Simulation summary

Crystal & Symmetry & Method & r2SCAN gap with SOC [eV] \\
\hline
C5H7BClNO2 & Pc & r2SCAN with spin–orbit coupling & 3.60 \\
calcium yttrium aluminate & I4mm & r2SCAN with spin–orbit coupling & 4.09 \\
RbGaAl2Br8 & R-3 & r2SCAN with spin–orbit coupling & 4.13 \\
Na2HfS3 & C2/m & r2SCAN with spin–orbit coupling & 2.41 \\
C12H4O2S5 & P-1 & r2SCAN with spin–orbit coupling & 1.40 \\
Bi4Te5S & Cm & r2SCAN with spin–orbit coupling & 0.00 \\
AlSiS3 & P-31m & r2SCAN with spin–orbit coupling & 2.58 \\
RbAuZrS3 & P2_1/m & r2SCAN with spin–orbit coupling & 0.57 \\